tetragonal Hf3V2C3N2 (I4/mmm) was studied in vdW-DF3-opt1 (remark: doubtful: it includes the strain energy of another functional's geometry), where its ΔEf equals -1.19 eV/atom.